Simulation summary

When CuY3GeS7 (P6_3) is calculated with DFT (r2SCAN), the volume per atom is 20.5 Å³ per atom.